DFT results

Q: What does r2SCAN meta-GGA give for a Ga atom (bonded to 4 O; 2.63 Å from the defect) at interstitial H (charge -1; as a hydroxyl; nearest metals Zn at 2.4 Å, Zn at 2.4 Å, Ga at 2.6 Å, In at 2.7 Å and Ga at 3.0 Å) in a-InGaZnO (In:Ga:Zn = 1:3:6) (remark: not checked against measurements; a learned potential made the glass; metals trap two of the electrons, and in HSE06 such forms are almost never as stable as charge +1; includes a lasting rearrangement of the glass; without the cell's charged background, about 0.2 eV higher per unit of positive charge; with the core hole its sign may differ)?
A: The initial-state gallium 1s core-electron binding energy minus its mean value in the film without defects is -0.17 eV and the initial-state contribution to the Ga 1s binding energy shift, referenced to the same atom with no defect present is -0.28 eV.

Q: What does DFT (PBEsol) give for layered hexagonal AlN co-doped with 4.17 cat% B and 4.17 cat% Gd, held flat (relaxed lattice parameters and positions (zero stress), one Al44B2Gd2N48 SQS, no configurational averaging) (remark: not checked against measurements)?
A: The a lattice parameter is 3.295 Å and the cell parameter c is 4.259 Å.

Q: What does PBE0-D3(BJ)/SMD//B3LYP-D4 give for NH2O⁻ attack on a SiH(GeH3)(OH)-GeH3 cluster representing SiGe with Si–Ge bond rupture in aqueous medium (3 additional explicit H₂O, etchant at 1 mol L⁻¹, associative reaction path) (remark: this method missed its lab check)?
A: The Gibbs free energy of the product complex relative to the separated reactants at 25 °C is -71.7 kJ mol⁻¹.

Q: What does optB88-vdW//rev-vdW-DF2 give for the reaction WBr5* → WBr4* + Br* on Si-terminated tetragonal WSi2(112) precovered with 5.6 Br per nm² (1.24 nm² cell) (remark: the same calculation in rev-vdW-DF2 missed its lab check on clean surfaces' barriers; the layer has a lower arrangement that the search missed; the surface itself rearranges; the layer rearranges into a lower form than its reference; it binds differently on the clean surface)?
A: The ΔΔE_TS (covered − clean, each vs. gas phase) is 4.17 eV.

Task: estimate the HSE06 hybrid DFT result for the complex formed by Ca replacing Al and Zn replacing Al in wurtzite AlN (charge +1, spin 3/2, about Cs symmetry, nucleus: Zn with 4 N at 1.97 to 2.07 Å, part of the defect, 3.96 Å from the atom with the most spin) (remark: a state with opposed spins is lower; the ground state is unsure; the isotropic part lacks core polarization).
Answer: ⁶⁷Zn HFC tensor eigenvalue of least magnitude -8.91 MHz, principal component of A(⁶⁷Zn) with the second-largest absolute value -14.4 MHz and principal component of A(⁶⁷Zn) with the largest absolute value -16.0 MHz

Q: What does dielectric-dependent range-separated hybrid r2SCAN give for Co on Mo's site beside O on S's site in free-standing monolayer 2H-MoS2 (remark: such values missed their lab check)?
A: The (+1/0) defect level above the top of the valence band is 0.81 eV, the (+1/0) defect level below the bottom of the conduction band is 1.94 eV, the ε(+1/0) vs. vacuum is -5.85 eV, the (0/−1) defect level above the top of the valence band is 1.70 eV, the (0/−1) defect level below the bottom of the conduction band is 1.06 eV and the ε(0/-1) vs. vacuum is -4.96 eV.

Q: What does optB88-vdW//rev-vdW-DF2 give for Rh(CO)2 adsorbed on Rh(111) already carrying 2.5 I adatoms per square nanometre (in-plane cell area 1.57 nm²) (remark: the same calculation in rev-vdW-DF2 missed its lab check on clean surfaces; a ligand is bound by another atom than usual; the clean surface's cell may differ in width)?
A: The adsorption energy relative to that on the clean surface (positive = destabilized) is -0.03 eV.

Q: What does harmonic transition-state theory on r2SCAN+rVV10//rev-vdW-DF2 give for Al(iPr-amd)(C2H5)(ads) → Al(C2H5)(ads) + iPr-amd(ads) on Ni2Al3(10-11) with Al termination (iPr-amd: N,N'-diisopropylacetamidinate) (remark: the same calculation in rev-vdW-DF2 missed its lab check on barriers)?
A: The lg(k_fwd/s⁻¹) at 200 °C is 0.7, the lg(k_fwd/s⁻¹) at 300 °C is 3.2, the lg(k_fwd/s⁻¹) at 400 °C is 4.9 and the 300 °C reverse rate constant per site at unit coverages, log10(k/s⁻¹) is 0.3.

Q: What does ωB97M-V/C-PCM//B3LYP-D4 give for the aqueous-phase attack of the OH⁻ ion that cleaves the Si–N bond of SiF3-N(SiH3)2 (a cluster representing silicon nitride) (2 additional explicit H₂O, etchant at 1 mol L⁻¹, associative reaction path) (remark: this method missed its lab check; no saddle was found, so a constrained structure stands in for it; in ωB97M-V/SMD it lies below a neighboring minimum, so is no barrier from that side)?
A: The G(TS1) − G(separated reactants) for Si–O bond formation with H transfer at 25 °C is 36.9 kJ mol⁻¹.

Task: estimate the ωB97X-D3(BJ) result for the gas-phase ligand exchange WBr5 + BCl3 → WBr4Cl + BBrCl2.
Answer: d(W-Br) for the reacting bond of reactant 1 2.39 Å, MBO(W–Br) for the reacting bond in the first reactant 1.20, Hirshfeld atomic charge on tungsten in reactant 1 0.39 e, length of the boron–chlorine bond that reacts in the second reactant 1.74 Å, Mayer bond order of the reacting B-Cl bond in the second reactant 1.33 and net atomic charge of B in the second reactant from Hirshfeld analysis 0.16 e

Task: estimate the RPBE result for an individual Nb atom on the (111) surface of Ni.
Answer: shortest interatomic distance to Ni at the top of the lowest hopping barrier 2.23 Å, saddle-point height over the outermost atom of the clean surface, lowest-energy hopping path 1.68 Å, Bader charge at the transition state of the lowest-barrier hop 0.83 e and adatom local spin magnetic moment, magnitude, by Hirshfeld analysis at the saddle of the minimum-barrier hop 0.38 Bohr magnetons

Q: What does LAK on r2SCAN geometries give for an O atom (bonded to 1 Ga and 3 Zn; 3.04 Å from the defect) at an O vacancy (charge +2; the missing O was bonded to 1 In, 2 Ga and 1 Zn; nearest metals Ga at 2.1 Å, Ga at 2.3 Å, In at 2.7 Å, Ga at 3.0 Å and Zn at 3.0 Å) in a-InGaZnO (In:Ga:Zn = 2:1:1) (remark: such values missed their lab check; a learned potential made the glass; includes a lasting rearrangement of the glass)?
A: The NQCC C_Q for ¹⁷O is 3.01 MHz.